We ran rev-vdW-DF2 on Ru2Br3I3 (Amm2) (remark: doubtful) and found that its electronic DOS in a window of about ±0.4 eV centered on the Fermi energy is 0.649 states/eV per atom.

We ran r2SCAN+rVV10 on NiMg (Pm-3m) and found that its electronic DOS in a window of about ±0.4 eV centered on the Fermi energy is 0.450 states/eV per atom.

We ran PBE+U on rhombohedral Ag2FeNi3O8 (silver iron nickel oxide) (R-3m) (remark: doubtful) and found that its electronic DOS in a window of about ±0.4 eV centered on the Fermi energy is 0.553 states/eV per atom and its spin polarisation of the electronic states near the Fermi level is 85.99 %.

We ran DFT (r2SCAN) on P substituting for O (6-fold site) in Li3Fe3TeO8 (R-3m) (12.5% P) and found that its electronic DOS in a window of about ±0.4 eV centered on the Fermi energy is 0.263 states/eV per atom, its spin polarisation of the electronic states near the Fermi level is -13.49 %, its total magnetization of the cell is 9.934 μB and its maximum atom-resolved spin moment is 3.177 μB.